DFT results

[r2SCAN-L] tetragonal TaNO (I41md, #109): energy relative to the P21/c structure = 72.98 meV/atom
[AM05] monoclinic Sr2GeO4 (P21/m, #11) (remark: doubtful: it includes the strain energy of another functional's geometry): energy relative to the P21/c structure = 58.58 meV/atom